Q: What does r2SCAN+rVV10 give for LuMnO3 (P6_3cm, no. 185)?
A: The E_coh is 6.40 eV/atom.

Q: What does r2SCAN+rVV10 give for BaTiSi3O9 (P-6c2)?
A: The E_coh is 6.62 eV/atom.

When WCl4 (C2/m) is measured, the cohesive energy is 3.76 eV per atom (heats of formation).
Q: What does r2SCAN+rVV10 give for WCl4 (C2/m, no. 12)?
A: The E_coh is 3.84 eV/atom.

Task: estimate the r²SCAN result for c-Zr3N4.
Answer: E_coh 6.92 eV/atom

Task: estimate the r2SCAN+rVV10 result for 6H-perovskite Ba3ZnSb2O9.
Answer: E_coh 5.04 eV/atom

Task: estimate the r²SCAN result for MnGeO3 (Pbca, no. 61).
Answer: E_coh 5.01 eV/atom

Experimentally, TiN (Fm-3m) has a cohesive energy of 305 kcal/mol.
Q: What does r²SCAN give for rock salt TiN (Fm-3m, no. 225)?
A: The E_coh is 6.68 eV/atom.

Q: What does r²SCAN give for mixed-valence perovskite CsAuCl3?
A: The E_coh is 2.85 eV/atom.

Task: estimate the r²SCAN result for half-Heusler TiCoSb.
Answer: E_coh 4.62 eV/atom

Task: estimate the r²SCAN result for TlCr5Se8 (C2/m).
Answer: E_coh 3.66 eV/atom

Task: estimate the r2SCAN+rVV10 result for KTA (KTiO(AsO4)).
Answer: E_coh 5.28 eV/atom

Task: estimate the r²SCAN result for L12 LuPt3 (Pm-3m).
Answer: E_coh 6.43 eV/atom